DFT results

Al2WO6 in P42/mnm, temperature: 300, grain: 20 by Boltzmann equation in r2SCAN+U -> Tr(κph)/3 at 300 K from the phonon Boltzmann equation at the r2SCAN+U level 15.30 W/(m K), lattice thermal conductivity along the least conductive direction at 300 K (BTE, r2SCAN+U) 14.37 W/(m K), κL,max/κL,min at 300 K from the r²SCAN+U phonon BTE 1.10, mean fractional linewidth ⟨Γ/ω⟩ at T = 300 K from the r2SCAN+U phonon Boltzmann equation 1.30 %, coherence fraction κC/κL at 300 K (r2SCAN+U, BTE) 3.72 %, average lattice thermal conductivity at 300 K for a grain size of 20 nm (r2SCAN+U) 5.4 W/(m K)
BaCo2MnO6 in R-3, temperature: 300 by Boltzmann equation in r2SCAN+U (remark: without scattering by spins) -> Tr(κph)/3 at 300 K from the phonon Boltzmann equation at the r2SCAN+U level 28.77 W/(m K), smallest principal value of the r2SCAN+U lattice thermal conductivity tensor at 300 K 6.99 W/(m K), κL,max/κL,min (r2SCAN+U, 300 K) 5.7